formula  system  functional  remark  result
hydroxylated In2O3 (bixbyite) (111), 3.4 bridging OH/nm^2  reaction O-H* + (O)2InMe* → (O)3In* + CH4 (later ligand exchange; following O-H* + InMe3 → O-InMe2* + CH4 and then O-H* + O-InMe2* → (O)2InMe* + CH4; the grafted In is bonded to three O of the surface), 1.78 nm² simulation cell  r²SCAN+rVV10  charge probably enters the slab's conduction band, so it's sensitive to the k-mesh and method; may be largely strain  zero-point correction to the reaction energy (to the separated products) -0.06 eV
2H polytype of WSe2 (P63/mmc) with sulfur replacing 6.25% of the selenium (2.0×10²¹ dopant atoms per cm³)  bulk van der Waals crystal, ordered neutral dopants, lattice fixed at undoped-host r2SCAN+rVV10 values, 3m site  r²SCAN+rVV10  not checked against measurements  mean nearest-neighbor distance of S 2.415 Å; displacement of S from the lattice site 0.15 Å; mean nearest-neighbor distance of the replaced atom in the undoped host 2.533 Å
Bi(C2H5O7P2)(H2O)4(aq) + H2O = Bi(C2H5O7P2)(OH)(H2O)4⁻ + H⁺  ligand, in any protonation state: 1-hydroxyethane-1,1-diphosphonate  ωB97M-V/SMD//B3LYP-D4 with no outer waters and a literature proton hydration energy  this method missed its lab check; the method's mean absolute error on like measurements is 4.1 log units  pKa at 25 °C 3.9; standard Gibbs energy of reaction at 25 °C 22.1 kJ/mol
loss of one H atom from adsorbed CH2CHC to the surface, forming CHCHC* and H*, on Al-terminated Ni2Al3(10-11)  -  harmonic transition-state theory on rev-vdW-DF2  this method missed its lab check on barriers  log10 of the forward rate constant in s⁻¹ (200 °C) 3.5; log10 of the forward rate constant in s⁻¹ (300 °C) 5.2; log10 of the forward rate constant in s⁻¹ (400 °C) 6.4; log10 of the backward rate constant in s⁻¹ (300 °C, per site at unit coverages) 4.3
bare monoclinic HfO2(-111)  one impact of a neutral 25 eV He atom, incident along the normal, on a line that passes 0.80 Å from O 1.2 Å below the top and 1.59 Å from Hf 1.2 Å below the top, slab at 0 K, depths below the host's highest atom, negative above it  r²SCAN molecular dynamics  the total energy wasn't well conserved; one trajectory, not a mean  kinetic energy of the slab (at 0.4 fs) 0.00 eV; kinetic energy of the slab (at 2.2 fs) 0.00 eV; kinetic energy of the slab (at 4.1 fs) 0.00 eV; kinetic energy of the slab (at 6 fs) 0.01 eV; kinetic energy of the slab (at 8.1 fs) 0.48 eV; kinetic energy of the slab (at 10.7 fs) 2.75 eV
otherwise clean Si0.5Ge0.5(001)-(2×1) strained to the Si lattice constant (−2.0%)  reaction SnH2* → SnH* + H* (decomposition of an adsorbed fragment; the group's H moves to a surface Ge atom that is bonded to its site) bridging neighbouring atoms of two dimers in one row (Si and Si), 2.36 nm² simulation cell  RPBE//r²SCAN+rVV10  not checked against measurements; a state with two lone dangling bonds may have a lower, spin-polarized form; one random arrangement of the alloy  reaction energy -0.12 eV
Ti monomer on the bare WC(0001) surface with W termination  -  r²SCAN+rVV10  this method missed its lab check on barriers  hopping diffusion barrier in the easiest direction 0.170 eV
m-HfO2(001) on a-SiO2  Si atom (bonded to 3 O at 1.62 to 1.65 Å and 1 Si at 2.32 Å; 1.3 Å from the defect's centre; 5.2 Å into the amorphous SiO2 from the interface) at an O vacancy (charge 0; 6.2 Å into the amorphous SiO2 from the interface) in a stack  PBEsol ΔSCF on HSE06 geometries  atoms' shifts narrowly missed their lab check; one small model of the interface; the frozen core made Si's shifts 12% too large in test molecules  core-level Si 2p binding-energy shift (relative to the mean line inside the amorphous SiO2 without the defect) -0.80 eV; initial-state part of the Si 2p shift (relative to the mean line inside the amorphous SiO2 without the defect) -0.40 eV; final-state (screening) part of the Si 2p shift (relative to the mean line inside the amorphous SiO2 without the defect) -0.40 eV
oxygen vacancy (V_O) in amorphous indium gallium zinc oxide with In:Ga:Zn = 5:1:3  site-averaged  HSE06 + transition-state theory with r²SCAN prefactors  a learned potential made the glass; not checked against measurements; leaves out hops that are too fast for the theory, which lowers the mean  log10 of the lowest-barrier hop's rate per second (charge +2, the vacancy moves, at 100 °C) 3.2
O vacancy near the amorphous HfO2/amorphous Al2O3 interface  0.1 Å deep in a-Al2O3 from interface 1, bonded to 1 Al and 2 Hf, for EF at the valence band edge of a-HfO2 and O2 molecules as the reservoir  HISS  one site in one model; a nearby site is lower; a lower state of another sort isn't counted; not checked against measurements  formation energy (charge +1) 2.54 eV
hydroxylated m-ZrO2(001) (7.5 bridging OH nm⁻²) after exchange of 1.9 OH nm⁻² for Br  in-plane supercell area: 1.07 nm2  r²SCAN+rVV10  -  shift of the vacuum level from the unmodified surface (against the potential deep in the slab) 0.62 eV
amorphous Ga-Zn oxide (Ga:Zn = 1:5)  Zn atom (bonded to 4 O; 3.10 Å from the defect) at an O vacancy holding two H (charge +2; as one H on metal and a hydroxyl; the missing O was bonded to 1 Ga and 3 Zn; nearest metals Ga at 1.8 Å, Zn at 1.9 Å, Zn at 2.5 Å, Ga at 3.2 Å and Zn at 3.2 Å)  LAK on r²SCAN geometries  such values missed their lab check; a learned potential made the glass  quadrupole coupling C_Q of ⁶⁷Zn 35.6 MHz